Computed values

crystal; system; method; remark; result
amorphous In-Ga-Zn oxide (In:Ga:Zn = 1:3:6); "Zn atom (bonded to 4 O; 3.23 Å from the defect) at interstitial H (charge -1; as H on metal; nearest metals Zn at 1.6 Å, Zn at 1.7 Å, Zn at 2.8 Å, Zn at 2.8 Å and Ga at 2.9 Å)"; r2SCAN; "such values missed their lab check; a learned potential made the glass; usually not the lowest form at this charge; includes a lasting rearrangement of the glass"; "⁶⁷Zn quadrupolar coupling constant C_Q 33.2 MHz; electric field gradient asymmetry parameter 0.54"
gallium zinc oxide (amorphous, 2 Ga per 1 Zn); Zn atom (bonded to 4 O at 1.92 to 2.24 Å), undefected host, quenched structure no. 5; r2SCAN with semicore states; "such values missed their lab check; a learned potential made the glass"; ⁶⁷Zn quadrupolar coupling constant C_Q 40.2 MHz
indium zinc oxide (amorphous, 1 In per 3 Zn); Zn atom (bonded to 4 O at 1.90 to 1.98 Å), undefected host, quenched structure no. 7; LAK on r2SCAN geometries; "such values missed their lab check; a learned potential made the glass"; ⁶⁷Zn quadrupolar coupling constant C_Q -14.8 MHz
gallium zinc oxide (amorphous, 1 Ga per 1 Zn); "Zn atom (bonded to 4 O; 3.15 Å from the defect) at an O vacancy holding one H (charge +1; as H on metal; the missing O was bonded to 2 Ga and 2 Zn; nearest metals Ga at 1.8 Å, Ga at 2.1 Å, Zn at 2.4 Å, Zn at 2.4 Å and Zn at 3.5 Å)"; HSE06 on r2SCAN geometries; "such values missed their lab check; a learned potential made the glass"; ⁶⁷Zn quadrupolar coupling constant C_Q 22.5 MHz
indium zinc oxide (amorphous, 2 In per 1 Zn); "Zn atom (bonded to 4 O; 3.89 Å from the defect) at interstitial H (charge -1; as H on metal; nearest metals In at 1.9 Å, In at 1.9 Å, In at 2.5 Å, In at 3.1 Å and In at 3.4 Å)"; r2SCAN; "such values missed their lab check; a learned potential made the glass; the structure isn't a minimum in HSE06; usually not the lowest form at this charge; includes a lasting rearrangement of the glass"; "⁶⁷Zn quadrupolar coupling constant C_Q -22.8 MHz; electric field gradient asymmetry parameter 0.23"
a-In–Ga–Zn–O with cation ratio In:Ga:Zn = 2:1:3; "Zn atom (bonded to 4 O; 3.85 Å from the defect) at an O vacancy holding two H (charge +2; as one H on metal and a hydroxyl; the missing O was bonded to 1 Ga and 3 Zn; nearest metals Zn at 1.9 Å, Zn at 2.0 Å, Zn at 2.3 Å, Ga at 3.1 Å and Zn at 3.4 Å)"; HSE06 on r2SCAN geometries; "such values missed their lab check; a learned potential made the glass"; ⁶⁷Zn quadrupolar coupling constant C_Q 31.6 MHz
gallium zinc oxide (amorphous, 1 Ga per 5 Zn); "Zn atom (bonded to 4 O; 3.92 Å from the defect) at interstitial H (charge -1; as H on metal; nearest metals Zn at 1.6 Å, Zn at 1.7 Å, Zn at 3.1 Å, Zn at 3.5 Å and Ga at 3.5 Å)"; LAK on r2SCAN geometries; "such values missed their lab check; a learned potential made the glass; usually not the lowest form at this charge; includes a lasting rearrangement of the glass"; ⁶⁷Zn quadrupolar coupling constant C_Q -32.1 MHz
gallium zinc oxide (amorphous, 1 Ga per 2 Zn); "Zn atom (bonded to 4 O; to 5 O without the defect; 3.94 Å from the defect) at interstitial H (charge +1; as a hydroxyl; nearest metals Ga at 2.4 Å, Zn at 2.5 Å, Zn at 2.5 Å, Zn at 2.7 Å and Zn at 2.7 Å)"; r2SCAN; "such values missed their lab check; a learned potential made the glass; includes a lasting rearrangement of the glass"; "⁶⁷Zn quadrupolar coupling constant C_Q -15.4 MHz; electric field gradient asymmetry parameter 0.73"